Q: What does RPBE//rev-vdW-DF2 give for the reaction MoO2Cl2* → MoOCl2* + O* on Si-terminated tetragonal MoSi2(112) precovered with 4.8 Cl per nm² (1.24 nm² cell) (remark: the surface itself rearranges; the layer rearranges into a higher form than its reference, and a lower one may exist; the saddle has no imaginary mode on a rigid slab; the reactant is unbound in this method, so this means little)?
A: The activation barrier relative to the adsorbed reactant is 0.35 eV.

Q: What does RPBE give for N diffusion along the Σ5 (210)[001] symmetric tilt grain boundary in fcc Au (remark: the same calculation in r2SCAN missed its lab check)?
A: The Q ∥ [001] (incl. any defect formation) is 0.52 eV.

Task: estimate the r2SCAN-D4//ωB97X-D3(BJ) result for the gas-phase protolysis SiH(N(CH3)2)3 + CH3SH → SiH(N(CH3)2)2(SCH3) + HN(CH3)2.
Answer: heat of reaction ΔH at 298 K 1.3 kJ mol⁻¹

Q: What does HSE06 on r2SCAN geometries give for a Zn atom (bonded to 4 O; to 3 O without the defect; 2.19 Å from the defect) at interstitial H (charge -1; as a hydroxyl; nearest metals Zn at 2.2 Å, Zn at 2.3 Å, Ga at 2.4 Å, Ga at 2.5 Å and Zn at 2.6 Å) in amorphous gallium zinc oxide with an atomic Ga:Zn ratio of 1:1 (remark: such values missed their lab check; a learned potential made the glass; metals trap two of the electrons; includes a lasting rearrangement of the glass; the sign means little, as η is near 1)?
A: The ⁶⁷Zn NQCC (C_Q) is 11.9 MHz.

Task: estimate the optB88-vdW//rev-vdW-DF2 result for *H2O → *OH + *H on C2H5*-precovered Ru(0001), 5.9 C2H5* nm⁻² (1.02 nm² cell) (remark: the same calculation in rev-vdW-DF2 missed its lab check on clean surfaces' barriers; it binds differently on the clean surface).
Answer: coverage-induced shift of the transition-state energy from its clean-surface value, both relative to the gas phase 0.23 eV

Task: estimate the DFT-PBEsol result for the band of the wag of BH2 bonded to two Ge (one mode per cell) at the reacting site after the step BH3(g) + H* → BH2* + H2(g) (at a surface Ge atom next to Ge) on H-covered Si(001)-2×1 (2.4 nm² cell) (remark: not checked against measurements; the product may have lower forms).
Answer: infrared intensity per cell for polarization perpendicular to the surface 2.4 km/mol

Q: What does r2SCAN+rVV10 give for a Zr adatom on Al(100) (remark: this method missed its lab check on barriers)?
A: The lowest hopping diffusion barrier is 0.745 eV and the surface exchange barrier is 0.315 eV.

Task: estimate the r2SCAN+rVV10 result for the band of the antisymmetric C-H stretch of CH3 bonded to N (the 3rd highest in wavenumber of 3 such; 2 modes per cell) at the reacting site after the step SiMe2(NMe2)2 → SiMe2(NMe2)* + NMe2* on bare monoclinic HfO2(-111) (1.3 nm² cell) (remark: such values missed their lab check in r2SCAN+rVV10; the product may have lower forms).
Answer: min. harmonic freq. in the band 2919 cm⁻¹ and highest harmonic normal-mode frequency within the band 2935 cm⁻¹

Task: estimate the rev-vdW-DF2 result for SiH3Cl on acac-precovered (3.4 nm⁻²) Si-terminated CoSi2(111) (1.49 nm² cell, acac: acetylacetonate) (remark: this method missed its lab check on clean surfaces; the layer has a lower arrangement that the search missed; the clean surface's cell may differ in width).
Answer: adsorption energy relative to that on the clean surface (positive = destabilized) 0.06 eV

Q: What does hybrid DFT (HSE06) give for rhenium incorporated on the silicon sublattice (ReSi) in α-quartz silicon dioxide (charge +1, spin 1, about C2 symmetry, nucleus: O with 1 Si at 1.66 Å and 1 Re at 1.83 Å, 1.83 Å from the atom with the most spin, mean of 2 alike)?
A: The isotropic part of the ¹⁷O hyperfine tensor is -6.22 MHz, the ¹⁷O dipolar hyperfine coupling T (A∥ = a_iso + 2T) is 7.39 MHz, the eQV_zz/h at the ¹⁷O nucleus is -5.49 MHz, the η is 0.17, the spin density integrated over the atom's Voronoi cell is 0.163 electrons and the site-projected net spin of s character (PAW sphere) is 0.002 electrons.

Task: estimate the HISS result for an O vacancy near the o-HfO2(100)/a-SiO2 interface (0.3 Å into the orthorhombic HfO2 from interface 1, at a site bonded to 2 Hf + 1 Si, Fermi level at the VBM of orthorhombic HfO2, against O2 molecules) (remark: one site in one model; includes a wider rearrangement of the stack; not checked against measurements).
Answer: formation energy of the defect with charge q = +1 2.33 eV

Q: What does DFT (r2SCAN) give for a Zn atom (bonded to 4 O; 3.50 Å from the defect) at an O vacancy (charge +2; the missing O was bonded to 1 Ga and 2 Zn; nearest metals Zn at 2.3 Å, Zn at 2.4 Å, Ga at 2.5 Å, Zn at 2.9 Å and Ga at 3.0 Å) in amorphous In-Ga-Zn oxide (In:Ga:Zn = 1:3:6) (remark: such values missed their lab check; a learned potential made the glass)?
A: The ⁶⁷Zn NQCC (C_Q) is 27.7 MHz and the quadrupole asymmetry parameter η is 0.36.

Task: estimate the optB88-vdW//rev-vdW-DF2 result for the surface reaction SiH3CH3* → SiH2CH3* + H* over CoSi(100) (Co/Si termination) at an iPr-amd coverage of 1.3 per nm² (1.56 nm² cell, iPr-amd: N,N'-diisopropylacetamidinate) (remark: the same calculation in rev-vdW-DF2 missed its lab check on clean surfaces' barriers).
Answer: reverse activation barrier from the separately adsorbed products 0.56 eV and transition-state energy relative to the gas-phase reactant -0.85 eV

Q: What does DFT (r2SCAN) give for the recoil ejection of GeF from the surface of pristine Ge(100) in the p(2×2) buckled-dimer reconstruction after an uptake of 4.7 F atoms nm⁻² (kick along the outward normal to the group GeF as a whole, which has 3 Ge-Ge bonds to the surface and whose Ge lies 1.64 Å below the highest atom, 1.28 nm² cell at 0 K) (remark: this method missed its lab check on differences between elements' cohesive energies)?
A: The ΔE for removal of neutral GeF to infinity (all atoms frozen) is 4.74 eV.

Q: What does HSE06 on r2SCAN geometries give for an In atom (bonded to 5 O; to 6 O without the defect; 2.39 Å from the defect) at an O vacancy holding one H (charge +1; as H on metal; the missing O was bonded to 1 In, 2 Ga and 1 Zn; nearest metals Ga at 1.8 Å, Zn at 2.1 Å, Ga at 2.3 Å, In at 2.4 Å and Ga at 3.5 Å) in amorphous In-Ga-Zn oxide (In:Ga:Zn = 1:4:1) (remark: such values missed their lab check, which had only other elements; a learned potential made the glass)?
A: The indium-115 quadrupolar coupling C_Q is 105 MHz.

Task: estimate the harmonic transition-state theory on r2SCAN+rVV10//rev-vdW-DF2 result for the reaction Ir(EtCp)(cod)* → Ir(EtCp)* + cod* on Ir(111) precovered with 5.6 CO per nm² (1.61 nm² cell, cod: 1,5-cyclooctadiene) (remark: the same calculation in rev-vdW-DF2 missed its lab check on clean surfaces' barriers; the barrier may be too high, as the path starts above the reactants' lowest state; DFT didn't follow the whole path; may be too fast, as any rise to the separated fragments isn't counted).
Answer: log10 of the forward rate coefficient in s⁻¹ at 200 °C -8.1, log10 of the forward rate coefficient in s⁻¹ at 300 °C -4.4, log10 of the forward rate coefficient in s⁻¹ at 400 °C -1.9 and log10 of the reactive uptake coefficient at 300 °C, excluding site blocking by the layer -7.7